Calculated properties

PBEsol on HSE06 geometries predicts that carbon on the oxygen site (C_O) in ferroelectric orthorhombic hafnium oxide (charge -1, spin 1/2, on the O site with 4 Hf at a mean 2.18 Å, about C1 symmetry, nucleus: Hf with 6 O at 2.05 to 2.26 Å and 1 C at 2.13 Å, 2.13 Å from the atom with the most spin) (remark: the electron may be partly the host's own; the isotropic part lacks core polarization) has a ¹⁷⁷Hf Fermi contact hyperfine interaction of 9.88 MHz and a ¹⁷⁷Hf anisotropic hyperfine parameter b (A∥ = a + 2b) of 3.00 MHz.